Computed values

Task: estimate the r2SCAN result for CuNiV<sub>2</sub> [P4/nmm].
Answer: density 7.71 g/cm³, energy above competing phases 60 meV/atom, cohesive energy 4.55 eV/atom and states at Fermi level 0.82 per eV per atom